First-principles data

Crystal & Space group & Method & Formation enthalpy [eV per atom] \\
\hline
AgAlSi$_{2}$P$_{4}$ & No. 121 & HSE06+D3 & -0.2 \\
ordered K$_{1.5}$Na$_{0.5}$MgSiO$_{4}$ & No. 29 & r²SCAN+rVV10 & -2.7 \\
GaSbSeS$_{2}$ & No. 36 & rev-vdW-DF2 & -0.4 \\
Ag$_{6}$TlSe & No. 63 & r²SCAN+rVV10 & -0.1 \\
Pd5GaBr2 & I4/mmm & r2SCAN & -0.4 \\
Y4Mg3In14Sn3N24 & P3 & r2SCAN & -0.4 \\
Ti$_{2}$V$_{3}$O$_{10}$ & No. 31 & r²SCAN+U & -2.8 \\
Cd3Sn & P63/mmc & r²SCAN+rVV10 & 0.1 \\
ScZrN2 & R-3m & PBEsol & -2.0 \\
Lu$_{2}$ZrN$_{3}$ & No. 164 & r2SCAN & -2.0 \\
Ag$_{2}$BiNi$_{3}$O$_{8}$ & No. 212 & r²SCAN+U & -0.8 \\
BeAl$_{2}$Se$_{4}$ & No. 227 & r2SCAN & -0.9 \\